Computed values

Crystal & Space group & System & Method & Remark & Result \\
\hline
alpha-Al2O3 & No. 167 & substitutional Tc on the Al site, charge 0, spin 1, about C1 symmetry, nucleus: O with 3 Al at 1.83 to 1.98 Å and 1 Tc at 2.00 Å, 2.0 Å from the atom with the most spin & DD-PBE0 on HSE06 geometries & - & a_iso(¹⁷O) -0.77 MHz; ¹⁷O anisotropic HFCC A_aniso (A∥ = A_iso + 2A_aniso) 3.03 MHz; eQV_zz/h at the ¹⁷O nucleus 2.72 MHz; atomic spin population (Voronoi partitioning) 0.081 electrons \\
rhombohedral AlLaO3 & - & substitutional Si on the Al site neighboring substitutional Sr on the La site, charge 0, atom: Sr with 12 O at 2.58 to 2.86 Å and 2 Al at 3.26 Å, part of the defect & r2SCAN & - & ground-state Bader charge of Sr 1.61 e \\
Ti diffusion along the fcc-Al (001) Σ5 twist grain boundary & - & - & RPBE & the same calculation in r2SCAN missed its lab check & segregation energy from the energetically most favorable site in bulk aluminum (negative if exothermic) -0.21 eV \\
As-site-doped BAs (F-43m) with 5.7×10²⁰ Se atoms per cm³ (1.56% of that sublattice) & - & neutral dopants on a regular lattice, r2SCAN cell of the dopant-free crystal, SOC off & HSE06 on r²SCAN geometries & this method missed its lab check & calculated ΔEg (undoped host, same electron density, jellium background) -0.019 eV; conductivity effective mass of the undoped host with an equal electron concentration in jellium 0.323 m_0; unscreened Drude plasma energy with the dopants replaced by jellium at the same free-electron density 1.56 eV \\
Mo(110)/monoclinic HfO2(010)/Mo(110) with an excess of 5.6 O atoms nm⁻² & - & O atom (bonded to 4 Hf at 2.15 to 2.33 Å; 2.4 Å from the defect's centre; 4.1 Å into the monoclinic HfO2(010) from the electrode's outer plane) at H on O's site (1.8 Å into the monoclinic HfO2(010) from the electrode's outer plane) in a stack & PBEsol ΔSCF on r²SCAN geometries & atoms' shifts narrowly missed their lab check; one small model of the interface & ΔEB(O 1s) relative to the same atom in the defect-free system 0.16 eV; initial-state contribution to the O 1s core-level shift relative to the same atom without the defect 0.29 eV; O 1s ΔBE, final-state part (with defect minus without, same atom) -0.13 eV \\
HfSiO4 & No. 141 & substitutional F on the O site neighboring a H interstitial defect, charge +1, spin 1/2, about C1 symmetry, nucleus: O with 1 Si at 1.64 Å, 1 H at 1.82 Å and 2 Hf at 2.14 to 2.29 Å, 1.82 Å from the atom with the most spin & HSE06 & this charge is never the stable one & l = 1 component of the spin population in the atom's PAW sphere 0.098 electrons \\
reaction SiH3Cl* → SiH3* + Cl* on Si-terminated NbSi2(10-12) precovered with 3.9 N(CH3)2 per nm² & - & simulation cell of 1.53 nm² in the surface plane & rev-vdW-DF2 & this method missed its lab check on clean surfaces' barriers; an adsorbed state may be short-lived; the layer rearranges into a higher form than its reference, and a lower one may exist; only an estimate, as no saddle converged & activation energy from the adsorbed reactant 0.21 eV \\
amorphous InGaZnO4 generated with a cooling rate of 3 K/ps & - & Zn atom (bonded to 4 O; to 5 O without the defect; 2.31 Å from the defect) at an O vacancy with one H 2.2 Å away (charge -1; as H on metal; the missing O was bonded to 1 In, 1 Ga and 2 Zn; the metals nearest to the vacant site are Ga at 1.7 Å, Zn at 1.8 Å, Zn at 2.3 Å, In at 2.4 Å and Zn at 2.9 Å) & HSE06 on r²SCAN geometries & such values missed their lab check; a learned potential made the glass; metals trap two of the electrons, and in HSE06 such forms are almost never as stable as charge +1 & ⁶⁷Zn quadrupolar coupling constant C_Q 22.3 MHz \\
TaB2 & No. 191 & Rh interstitial defect & r2SCAN & not checked against measurements; the ideal crystal is unstable in this method; it pushes an atom of B off its site & E_sol(Rh) vs. bulk Rh 5.58 eV \\
reaction Ru(Me-amd)2(CO)2* → Ru(Me-amd)2(CO)* + CO* on Ru(0001) precovered with 3.8 NH per nm² & - & 1.59 nm² cell, Me-amd: N,N'-dimethylacetamidinate & rev-vdW-DF2 & this method missed its lab check on clean surfaces' barriers; the clean surface was searched harder than the layer; it binds differently on the clean surface & difference in gas-referenced transition-state energy between the covered and clean surfaces (covered − clean) 1.09 eV \\
(Ca, Sn)-codoped w-GaN with Ca on 4.17% and Sn on 4.17% of cation sites & - & zero stress, one Ga44Ca2Sn2N48 special quasirandom structure (SQS), single-domain & r²SCAN+rVV10 & - & clamped-ion piezoelectric constant e33 -0.84 C/m²; e33, ionic part 1.72 C/m²; elastic stiffness coefficient C33, clamped-ion contribution 436 GPa \\
crystalline InGaZnO4 (R3m) containing 4.9×10²⁰ cm⁻³ of substitutional Ti on 4% of the In positions & - & ordered uncharged dopants in a crystal with separate gallium and zinc layers, r2SCAN-optimized lattice of the undoped material, spin-orbit effects ignored & r2SCAN & the same calculation in HSE06 missed its lab check & optical effective mass along the c axis (undoped host, rigid bands, same electron concentration) 0.355 m_0; m*_opt ⊥ c (undoped host, rigid bands, same n) 0.354 m_0 \\
pristine InP(110) & - & F atom (bonded to In of the surface; one of 2 alike) of reacted SF6 (split into F3S (with no bond to the surface), 2 × F (on In) and F (on P)), adsorbed at a surface density of 0.68 × 10¹⁴ per cm² & PBEsol ΔSCF on r²SCAN+rVV10 geometries & not checked against measurements; other products may be lower & F 1s binding energy shift relative to F bonded to S in gas-phase SF6 -5.84 eV \\
pristine MgO(100) & - & C atom (bonded to 2 C and F) of intact adsorbed hexafluorobutadiene, adsorbed at a surface density of 0.71 × 10¹⁴ per cm² & PBEsol ΔSCF on r²SCAN+rVV10 geometries & not checked against measurements; at best metastable, as a reacted form is lower & ΔBE(C 1s) vs. gas-phase C4F6 C bonded to 2 C and F -2.58 eV \\
monoclinic HfO2 & - & substitutional Sc on the Hf site neighboring a Li interstitial defect, charge +1, spin 1/2, about C1 symmetry, nucleus: O with 3 Hf at 2.04 to 2.16 Å, 2.73 Å from the atom with the most spin & r²SCAN on HSE06 geometries & in a test radical the isotropic part was over 25% off the all-electron value & a_iso(¹⁷O) -14.9 MHz; ¹⁷O anisotropic HFCC A_aniso (A∥ = A_iso + 2A_aniso) -14.0 MHz \\
boron interstitial near the heterointerface of an amorphous Al2O3 film on amorphous InGaZn4O7 & - & 1.2 Å into the amorphous InGaZn4O7 from interface 1, bonded to 3 O at charge +3, bonded to 3 O at charge +1, Fermi level at the VBM of amorphous InGaZn4O7, against α-rhombohedral B & HSE06 & one site in one model; not converged with the cell's size; its depth differs with its charge; not checked against measurements & defect formation energy in charge state +3 -8.99 eV; defect formation energy in charge state +2 -4.09 eV \\